DFT results

| Formula | Symmetry | System | Method | Remark | Effective (Arrhenius) formation energy at 300 °C (stoichiometric crystal) [eV] | Effective (Arrhenius) formation energy at 300 °C (0.2 at.% excess Mo) [eV] | Effective (Arrhenius) formation energy at 300 °C (0.2 at.% excess Si) [eV] |
|---|---|---|---|---|---|---|---|
| tetragonal MoSi2 (molybdenum disilicide) | I4/mmm, tetragonal | silicon on the molybdenum site (Si_Mo) | RPBE + dilute-defect thermodynamics | not checked against measurements; may not be converged with the cell's size | 3.62 | 8.47 | 0.45 |